{"compound": "Fe₄Pd₅Pt", "space_group": "P4/mmm, No. 123", "method": "r2SCAN+SOC", "spin magnetisation [T]": 1.21}